First-principles data

Q: What does DFT (PBEsol) give for the band of the O-H stretch of OH bonded to Ru and Si (one mode per cell) at the reacting site before the step O-Ru(C5H5)* + H2O → O-Ru(OH)* + CpH (earlier: RuCp2 binds at O-H and loses Cp as CpH) on α-cristobalite SiO2(101) with a single-silanol density of 4.9 nm⁻² (1.6 nm² per periodic cell) (remark: not checked against measurements; rough, from few k-points)?
A: The integrated IR absorption intensity per cell, summed over both in-plane polarisations is 73 km/mol.